Calculated properties

rigid-ion Morse (force field) run on Sr2TiSnO6 [I4/m, No. 87], uniaxial strain ε = -0.8% along [100] (remark: doubtful: this method may have relaxed the cell to another structure than the given one; without LO-TO splitting) finished: highest-frequency Γ mode without LO–TO splitting = 878 1/cm